TiAs [Fm-3m]; PBE; formation energy -0.8 eV/atom [measured: TiAs (P63/mmc): formation enthalpy = -35.8 kcal/mol, or -0.776 eV/atom (298 K)]
InAlO3 [I4/mcm]; PBEsol (remark: doubtful: it includes the strain energy of another functional's geometry); formation energy -2.2 eV/atom
Cs2Sr2Cl3I3 [P-4m2]; PET-OMAD-S (machine-learned potential); formation energy -2.0 eV/atom
ZrMoC2 [R-3m]; PET-OMat-S (machine-learned potential); formation energy -0.5 eV/atom